First-principles data

r2SCAN meta-GGA predicts that an In atom (bonded to 5 O; 2.86 Å from the defect) at an O vacancy holding two H (charge +2; as one H on metal and a hydroxyl; the missing O was bonded to 3 In; nearest metals In at 1.9 Å, In at 2.2 Å, In at 2.7 Å, In at 3.1 Å and In at 3.3 Å) in amorphous In-Zn oxide (In:Zn = 5:1) (remark: not checked against measurements; a learned potential made the glass; without the cell's charged background, about 0.2 eV higher per unit of positive charge; with the core hole its sign may differ) has an initial-state ΔBE(In 1s) vs. the In mean in the defect-free film of -0.03 eV and a defect-induced initial-state shift in the In 1s binding energy of the same atom of 0.17 eV. rev-vdW-DF2 gives an ordered monolayer of the carboxylic acid C7H6O2 (R-COOH → RCOO* + ½ H2, R = phenyl) on bare Ir(111) (3.93 molecules per nm², 2 per cell) (remark: this kind of calculation missed its lab check; such changes were mostly too negative) a work function change upon coating of -2.14 eV. HSE06 ΔSCF on r2SCAN+rVV10 geometries predicts that a surface As atom (bonded to H and 3 Ga; 0.6 Å below the adsorbate-free surface's top heavy atom) beside the adsorbed product of the step N2H4 → NHNH2* + H* (N2H4 dissociates at a bond to H) on pristine GaAs (110) facet (surface coverage 0.74 nm⁻²) (remark: its lab check passed, but had no case like this; its calibration, in a metal, may not carry over; the product may have lower forms) has an EB(As 3d5/2) (adsorbate-free surface E_vac = 0, calibrated to one experimental line) of 46.22 eV. PBEsol on HSE06 geometries gives Mg on Si's site next to Mg on Si's site in 4H-SiC (P63mc) (4H polytype, charge -1, spin 3/2, on the hexagonal site of Si and the quasi-cubic site of Si, about C1 symmetry, nucleus: C with 3 Si at 1.82 to 1.84 Å and 1 Mg at 2.09 Å, 3.24 Å from the atom with the most spin) a ¹³C Fermi contact term a of 7.06 MHz, a b(¹³C) (where A∥ = a + 2b) of 4.24 MHz and a site spin magnetisation (Voronoi-cell integration) of 0.153 electrons.